transition-state theory on CCSD(T)//PBE0-D3(BJ) gives the gas-phase reaction RuF3 + NH3 → RuF2(NH2) + HF (remark: not checked against measurements; the saddle lies below the separated products; a ground state's spin is unsure; the program warned about an electronic state; the reactants first form a complex; the products need a change of spin; the barrier from the reactants' complex may be much higher) a log10(k′/s⁻¹), with k′ the pseudo-first-order rate constant at 100 Pa co-reactant and 200 °C of 3.5, a log10(k′/s⁻¹), with k′ the pseudo-first-order rate constant at 100 Pa co-reactant and 300 °C of 3.9 and a log10(k′/s⁻¹), with k′ the pseudo-first-order rate constant at 100 Pa co-reactant and 400 °C of 4.2.
transition-state theory on ωB97M-V//PBE0-D3(BJ) predicts that the gas-phase reaction SiHMe3 + NH3 → SiHMe2(NH2) + CH4 (remark: not checked against measurements; the barrier from the reactants' complex may be much higher) has a log10(k′/s⁻¹), with k′ the pseudo-first-order rate constant at 100 Pa co-reactant and 200 °C of -20.2, a log10(k′/s⁻¹), with k′ the pseudo-first-order rate constant at 100 Pa co-reactant and 300 °C of -16.2 and a log10(k′/s⁻¹), with k′ the pseudo-first-order rate constant at 100 Pa co-reactant and 400 °C of -13.4.
transition-state theory on CCSD(T)//PBE0-D3(BJ) gives the gas-phase reaction Ge(OMe)4 + NH3 → Ge(NH2)(OMe)3 + MeOH (remark: not checked against measurements; the barrier from the reactants' complex may be much higher) a log10(k′/s⁻¹), with k′ the pseudo-first-order rate constant at 100 Pa co-reactant and 200 °C of -6.6, a log10(k′/s⁻¹), with k′ the pseudo-first-order rate constant at 100 Pa co-reactant and 300 °C of -5.0 and a log10(k′/s⁻¹), with k′ the pseudo-first-order rate constant at 100 Pa co-reactant and 400 °C of -3.9.
transition-state theory on r2SCAN-D4//PBE0-D3(BJ) predicts that the gas-phase reaction TeEt2 + H2O → TeEt(OH) + C2H6 (remark: not checked against measurements; the barrier from the reactants' complex may be much higher) has a log10(k′/s⁻¹), with k′ the pseudo-first-order rate constant at 100 Pa co-reactant and 200 °C of -23.5, a log10(k′/s⁻¹), with k′ the pseudo-first-order rate constant at 100 Pa co-reactant and 300 °C of -18.9 and a log10(k′/s⁻¹), with k′ the pseudo-first-order rate constant at 100 Pa co-reactant and 400 °C of -15.7.
transition-state theory on CCSD(T)//PBE0-D3(BJ) gives the gas-phase reaction SiMe2(NMe2)2 + NH3 → SiMe2(NH2)(NMe2) + HNMe2 (remark: not checked against measurements; the barrier from the reactants' complex may be much higher) a log10(k′/s⁻¹), with k′ the pseudo-first-order rate constant at 100 Pa co-reactant and 200 °C of -13.6, a log10(k′/s⁻¹), with k′ the pseudo-first-order rate constant at 100 Pa co-reactant and 300 °C of -10.9 and a log10(k′/s⁻¹), with k′ the pseudo-first-order rate constant at 100 Pa co-reactant and 400 °C of -8.9.
transition-state theory on CCSD(T)//PBE0-D3(BJ) gives the gas-phase reaction Al(OMe)3 + H2S → Al(OMe)2(SH) + MeOH (remark: not checked against measurements; the saddle lies below the separated products; the reactants first form a complex; the barrier from the reactants' complex may be much higher) a log10(k′/s⁻¹), with k′ the pseudo-first-order rate constant at 100 Pa co-reactant and 200 °C of 3.9, a log10(k′/s⁻¹), with k′ the pseudo-first-order rate constant at 100 Pa co-reactant and 300 °C of 3.7 and a log10(k′/s⁻¹), with k′ the pseudo-first-order rate constant at 100 Pa co-reactant and 400 °C of 3.5.
transition-state theory on PBE0-D3(BJ) predicts that the gas-phase reaction In(OEt)3 + H2S → In(OEt)2(SH) + EtOH (remark: not checked against measurements; the reactants first form a complex; the barrier from the reactants' complex may be much higher; at the collision or kT/h limit) has a log10(k′/s⁻¹), with k′ the pseudo-first-order rate constant at 100 Pa co-reactant and 200 °C of 6.8.
transition-state theory on ωB97M-V//PBE0-D3(BJ) gives the gas-phase reaction ScCp3 + NH3 → ScCp2(NH2) + CpH (remark: not checked against measurements; the barrier from the reactants' complex may be much higher) a log10(k′/s⁻¹), with k′ the pseudo-first-order rate constant at 100 Pa co-reactant and 200 °C of -0.8, a log10(k′/s⁻¹), with k′ the pseudo-first-order rate constant at 100 Pa co-reactant and 300 °C of -0.2 and a log10(k′/s⁻¹), with k′ the pseudo-first-order rate constant at 100 Pa co-reactant and 400 °C of 0.3.
transition-state theory on PBE0-D3(BJ) gives the gas-phase reaction Pd(Me-amd)2 + H2O → Pd(OH)(Me-amd) + HMe-amd (Me-amd: N,N'-dimethylacetamidinato) (remark: not checked against measurements; the saddle lies below the separated products; the barrier from the reactants' complex may be much higher) a log10(k′/s⁻¹), with k′ the pseudo-first-order rate constant at 100 Pa co-reactant and 200 °C of -5.4, a log10(k′/s⁻¹), with k′ the pseudo-first-order rate constant at 100 Pa co-reactant and 300 °C of -2.7 and a log10(k′/s⁻¹), with k′ the pseudo-first-order rate constant at 100 Pa co-reactant and 400 °C of -0.8.
transition-state theory on r2SCAN-D4//PBE0-D3(BJ) predicts that the gas-phase reaction Ir(iPr-amd)(C2H4)2 + NH3 → Ir(NH2)(C2H4)2 + HiPr-amd (iPr-amd: N,N'-diisopropylacetamidinato) (remark: not checked against measurements; the saddle lies below the separated products; the barrier from the reactants' complex may be much higher) has a log10(k′/s⁻¹), with k′ the pseudo-first-order rate constant at 100 Pa co-reactant and 200 °C of -4.0, a log10(k′/s⁻¹), with k′ the pseudo-first-order rate constant at 100 Pa co-reactant and 300 °C of -1.6 and a log10(k′/s⁻¹), with k′ the pseudo-first-order rate constant at 100 Pa co-reactant and 400 °C of 0.1.
transition-state theory on r2SCAN-D4//ωB97M-V predicts that the gas-phase reaction BiI3 + H2O → BiI2(OH) + HI (remark: not checked against measurements; the saddle lies below the separated products; the barrier from the reactants' complex may be much higher) has a log10(k′/s⁻¹), with k′ the pseudo-first-order rate constant at 100 Pa co-reactant and 200 °C of -4.2, a log10(k′/s⁻¹), with k′ the pseudo-first-order rate constant at 100 Pa co-reactant and 300 °C of -2.9 and a log10(k′/s⁻¹), with k′ the pseudo-first-order rate constant at 100 Pa co-reactant and 400 °C of -2.0.
transition-state theory on ωB97M(2)//PBE0-D3(BJ) gives the gas-phase reaction La(iPrCp)3 + H2O → La(iPrCp)2(OH) + iPrCpH (remark: not checked against measurements; the saddle lies below the separated products; the barrier from the reactants' complex may be much higher) a log10(k′/s⁻¹), with k′ the pseudo-first-order rate constant at 100 Pa co-reactant and 200 °C of -1.8, a log10(k′/s⁻¹), with k′ the pseudo-first-order rate constant at 100 Pa co-reactant and 300 °C of -1.0 and a log10(k′/s⁻¹), with k′ the pseudo-first-order rate constant at 100 Pa co-reactant and 400 °C of -0.5.
transition-state theory on CCSD(T)//PBE0-D3(BJ) gives the gas-phase reaction Al(iPr)3 + H2O → Al(iPr)2(OH) + C3H8 (remark: not checked against measurements; the reactants first form a complex; the barrier from the reactants' complex may be much higher) a log10(k′/s⁻¹), with k′ the pseudo-first-order rate constant at 100 Pa co-reactant and 200 °C of 3.2, a log10(k′/s⁻¹), with k′ the pseudo-first-order rate constant at 100 Pa co-reactant and 300 °C of 2.9 and a log10(k′/s⁻¹), with k′ the pseudo-first-order rate constant at 100 Pa co-reactant and 400 °C of 2.8.
transition-state theory on PBE0-D3(BJ) predicts that the gas-phase reaction Mn(EtCp)2 + HF → Mn(EtCp)F + EtCpH (remark: not checked against measurements; a ground state's spin is unsure; the products need a change of spin; the barrier from the reactants' complex may be much higher) has a log10(k′/s⁻¹), with k′ the pseudo-first-order rate constant at 100 Pa co-reactant and 200 °C of -9.3, a log10(k′/s⁻¹), with k′ the pseudo-first-order rate constant at 100 Pa co-reactant and 300 °C of -7.1 and a log10(k′/s⁻¹), with k′ the pseudo-first-order rate constant at 100 Pa co-reactant and 400 °C of -5.6.
transition-state theory on r2SCAN-D4//PBE0-D3(BJ) predicts that the gas-phase reaction Bi(NEt2)3 + NH3 → Bi(NH2)(NEt2)2 + HNEt2 (remark: not checked against measurements; the barrier from the reactants' complex may be much higher) has a log10(k′/s⁻¹), with k′ the pseudo-first-order rate constant at 100 Pa co-reactant and 200 °C of -2.8, a log10(k′/s⁻¹), with k′ the pseudo-first-order rate constant at 100 Pa co-reactant and 300 °C of -2.0 and a log10(k′/s⁻¹), with k′ the pseudo-first-order rate constant at 100 Pa co-reactant and 400 °C of -1.3.
transition-state theory on r2SCAN-D4//PBE0-D3(BJ) gives the gas-phase reaction Te(OMe)2 + NH3 → Te(NH2)(OMe) + MeOH (remark: not checked against measurements; the barrier from the reactants' complex may be much higher) a log10(k′/s⁻¹), with k′ the pseudo-first-order rate constant at 100 Pa co-reactant and 200 °C of -4.4, a log10(k′/s⁻¹), with k′ the pseudo-first-order rate constant at 100 Pa co-reactant and 300 °C of -3.2 and a log10(k′/s⁻¹), with k′ the pseudo-first-order rate constant at 100 Pa co-reactant and 400 °C of -2.4.